| Formula | Theory | Interface energy [J/m²] |
|---|---|---|
| interface between Ni4B3 and β-Ga2O3(001) | r²SCAN | 1.53 |